formula  symmetry  functional  bulk modulus K [GPa]
hexagonal TiTaN₂  P6₃/mmc, hexagonal  r2SCAN+rVV10  321
hexagonal ScTi₂B₆  P6/mmm, hexagonal  r2SCAN  237
hexagonal ThAl₃C₃  P6₃/mmc, hexagonal  r2SCAN  167
orthorhombic Ta₈MoGa₂Ge  Cccm, orthorhombic  r2SCAN  198
triclinic Pd₄Pt₁₆As₅Se₁₁  P1, triclinic  r2SCAN  142
monoclinic Cu₂MgSiSe₂S₂  C2, monoclinic  r2SCAN  74
tetragonal Cs₂InGaTe₄  I-42m, tetragonal  r2SCAN+rVV10  20
Ag2Cd2GaAsTe6  Cm  r2SCAN  28
tetragonal LuIrPt₂Si  P4mm, tetragonal  PBEsol  173
tetragonal Cu₃In₃Se₂S₄  P-4m2, tetragonal  r2SCAN  70
Pd4Cu3H3  I4mm  r2SCAN+rVV10  177
rhombohedral AlV₂N₃  R-3m, rhombohedral  r2SCAN  324
monoclinic Fe₆O₇  P2₁/c, monoclinic  r2SCAN+U  171
orthorhombic Zr₂O₃S  Pca2₁, orthorhombic  r2SCAN  196
tetragonal TlCuS  P4/nmm, tetragonal  r2SCAN+rVV10  37
tetragonal MgP₂  I4₁22, tetragonal  r2SCAN  50
hexagonal Ni₃GaTe₂  P6₃/mmc, hexagonal  r2SCAN  45
tetragonal Ti₂Nb₂Te  P4/nmm, tetragonal  r2SCAN+rVV10  73
trigonal Ag₆NiGe₂O₆  P-31m, trigonal  r2SCAN  139
orthorhombic ZnBe₃Te₄  I2₁2₁2₁, orthorhombic  r2SCAN  57
hexagonal Cu₃Cd  P6₃/mmc, hexagonal  r2SCAN  124
monoclinic PtSe₄  P2₁/c, monoclinic  r2SCAN+rVV10  38
orthorhombic CuMn₂Te₃  Imm2, orthorhombic  r2SCAN  47
monoclinic CaVP₄O₁₂  C2/c, monoclinic  r2SCAN+U  53